Simulation summary

## gas-phase ion-pair dissociation e⁻ + InClI → InI⁺ + Cl⁻ + e⁻
ωB97M-V//ωB97X-D3(BJ) results
remark: not checked against measurements
thermochemical threshold E_th(0 K): 7.21 eV

## the gas-phase reaction AlH2I → AlI + H2
transition-state theory on PBE0-D3(BJ) with Lindemann falloff results
remark: the same calculation in ωB97M-V missed its lab check on main-group rates
log10 of the rate constant in s⁻¹ at 300 °C in 100 Pa of N₂: -14.1

## zinc blende GaAs, bromine-for-arsenic substitution, defects of charge +2, ignoring scattering from mobile carriers
HSE06 (partly with r2SCAN force constants) + T-matrix and Boltzmann transport results
remark: the same calculation in r2SCAN missed its lab check on dopants that give free carriers; the defect's scattering is probably a little low
lattice thermal conductivity κ_L (300 K, 1e17 defects/cm³): 46.1 W/m-K
lattice thermal conductivity at 300 K for a defect concentration of 1 × 10¹⁸ cm⁻³: 45.6 W/m-K
phononic thermal conductivity at 300 K with 1 × 10¹⁹ defects per cubic centimetre: 41.3 W/m-K
lattice heat conductivity for 1 × 10²⁰ defects per cubic centimetre at 300 K: 25.5 W/m-K
κ_L at 300 K with 1 × 10²¹ defects/cm³: 10.0 W/m-K

## aqueous reaction HOOCCOOH + Al(OH)2(OAl(OH)2(H2O))(H2O) → Al(OH)2(OC(O)(C(O)(OH)))(H2O) + Al(OH)3(H2O), 1 M in pure H2O, no dissociation, no explicit solvent waters
LC-ωPBE-D3(BJ)/SMD//B3LYP-D4 results
remark: checked against only a few measurements
ΔG at 25 °C: 17.2 kJ/mol